{"formula": "amorphous TiO₂ surface with an OH density of 4.1 nm⁻²", "case": "reaction O-H* + Mo(NMe2)4 → O-Mo(NMe2)3* + HNMe2 (Mo(NMe2)4 = tetrakis(dimethylamido)molybdenum), 1.46 nm² supercell, gas pressure 10 Pa", "xc": "transition-state theory on r2SCAN+rVV10", "remark": "this method missed its lab check on sticking probabilities; a lower path may exist; an electron probably moves on adsorption; one patch of a glass that a learned potential made", "log10 of the net rate per site in s⁻¹, ignoring competing reactions (150 °C)": 4.0, "log10 of the net rate per site in s⁻¹, ignoring competing reactions (250 °C)": 4.1, "log10 of the net rate per site in s⁻¹, ignoring competing reactions (350 °C)": 4.1, "log10 of the net rate per site in s⁻¹, ignoring competing reactions (450 °C)": 4.1}
{"formula": "amorphous form of Ga₂O₃", "case": "O atom (neighbours Ga at 1.88 Å (which has 5 O), Ga at 1.89 Å (5 O), Ga at 1.91 Å (5 O)), sample 4, generated by quenching, no defect introduced, smeared by 1 eV, energy axis anchored to the peak position measured for ZnO", "xc": "r2SCAN with a full core hole", "remark": "such values missed their lab check; a learned potential made the glass", "onset of the O K-edge absorption (where the cross-section reaches 0.25 Mb) [eV]": 533.18, "centroid of the O K-edge absorption (over 528 to 548 eV) [eV]": 538.76, "peak energy of the O K-edge absorption (1st of 2 peaks) [eV]": 534.7, "peak energy of the O K-edge absorption (2nd of 2 peaks) [eV]": 538.5}
{"formula": "O interstitial in amorphous InGaZnO₄", "case": "at a site where it rests at charge 0 as a peroxide ion, with O bonded to Ga at 1.99 Å, Zn at 2.06 Å, In at 2.30 Å, and O bonded to Zn at 1.99 Å, Zn at 2.20 Å", "xc": "r2SCAN meta-GGA", "remark": "a learned potential made the glass; not checked against measurements, and a related check on crystals missed; a single hole may be bound too weakly; one site in one model; the holes would rather be in the valence band", "effective correlation energy U [eV]": 0.47}
{"formula": "(Y, Ta)-codoped t-HfO₂ (P42/nmc) with dopants on 12.5% and 12.5% of cation sites, respectively", "case": "unstressed, disorder represented by a single Hf₂₄Y₄Ta₄O₆₄ quasirandom cell", "xc": "DFT-LDA", "remark": "the same calculation in r2SCAN+rVV10 missed its lab check; the tetragonal cell is distorted, and is tetragonal only on average; functionals disagree widely", "mean static permittivity (at fixed strain)": 34.6, "lowest principal static permittivity (at fixed strain)": 26.8, "middle principal static permittivity (at fixed strain)": 38.0, "highest principal static permittivity (at fixed strain)": 38.9}
{"formula": "SiClF* → SiF* + Cl* on Si/Ti-terminated Ti₅Si₃(0001)", "xc": "rev-vdW-DF2", "remark": "the program warned about an electronic state; the barrier may be too low, as DFT didn't follow the whole path", "Si-Cl distance in the transition state (breaking bond) [Å]": 2.89, "magnitude of the transition state's imaginary frequency (rigid slab) [cm-1]": 15, "net Bader charge on the adsorbate in the transition state [e]": -1.06, "zero-point correction to the forward barrier [eV]": -0.02}
{"formula": "F dopant on the O site at the 180° (010) domain wall in orthorhombic Pca2_1 HfO₂", "case": "3-coordinate O site, defect at (0.25, 0.75, 0.25) of the nonpolar prototype cell, charge state +1, one per 53 Å² of a Pbca-type wall that reverses the tetragonal pattern, keeps polar-layer registry and moves with O crossing the cation plane", "xc": "r2SCAN on r2SCAN+rVV10 geometries", "remark": "not checked against measurements; uncorrected for its images' field, which can attract the wall", "barrier for the wall to step through the defect (easier direction) [eV]": 0.885, "barrier for the wall to step through the defect (harder direction) [eV]": 0.953, "highest overall climb for the wall to pass the defect (easier direction) [eV]": 0.982, "highest overall climb for the wall to pass the defect (harder direction) [eV]": 0.983}
{"formula": "gas-phase reaction SnCl3(NMe2) → SnCl2(NMe2) + Cl", "xc": "ωB97M(2)//PBE0-D3(BJ)", "bond dissociation enthalpy at 298 K [kJ/mol]": 334.2}
{"formula": "SiH₂(SiH₃)-Br + OH⁻ (Si-Br cleavage in water, cluster model of halogen-etched Si)", "case": "3 additional explicit water molecules, 1 M etchant, direct pathway without adduct formation", "xc": "DLPNO-CCSD(T)/CBS//B3LYP-D4 plus ωB97M-V/SMD solvation", "remark": "this method missed its lab check", "Gibbs energy of the reactant complex relative to the separated reactants (25 °C) [kJ/mol]": 33.7, "Gibbs energy of the product complex relative to the separated reactants (25 °C) [kJ/mol]": -99.3}
{"formula": "(2×2)-O_fcc/Ir(111) at θ_O = 0.25", "case": "C atom (bonded to O and 2 C) of intact adsorbed acetylacetone (enol), surface coverage 0.98 nm⁻²", "xc": "RPBE ΔSCF on r2SCAN+rVV10 geometries", "remark": "not checked against measurements; a bond of the surface opens", "core-level C 1s binding-energy shift (relative to C bonded to O and 2 C in gaseous Hacac, 1.25, 1.43 and 1.50 Å from its heavy neighbours, after adding the adsorbate-free surface's work function) [eV]": -1.58}
{"formula": "initially bare CoSi2(111), ending in a Si-Co-Si trilayer, after adsorbing 24.6 H per nm²", "case": "cell area 1.10 nm²", "xc": "r2SCAN+rVV10", "remark": "a rebuilt layer, which a real surface needn't reach; from a provisional projection", "mean ICOHP of the intact back bonds to Si before the modification (surface Co bonded to 2 H of the added atoms) [eV]": -2.04, "mean ICOHP of the intact back bonds to Si after the modification (surface Co bonded to 2 H of the added atoms) [eV]": -1.81}
{"formula": "ferroelectric orthorhombic HfO₂", "case": "Ta substitutional on Hf (Ta(Hf))", "xc": "DD-RSH-CAM", "distance from the Ta atom to its nearest neighbour, O (charge -3) [Å]": 2.03, "displacement of the Ta atom from the lattice site (charge -3) [Å]": 0.72, "distance from the Ta atom to its nearest neighbour, O (charge -5) [Å]": 2.08, "displacement of the Ta atom from the lattice site (charge -5) [Å]": 0.67}
{"formula": "L21 SnNi₂Mg", "case": "r2SCAN-relaxed structure", "xc": "r2SCAN meta-GGA", "product ρλ of resistivity and mean free path (constant mean free path) [×10⁻¹⁶ Ω m²]": 8.21}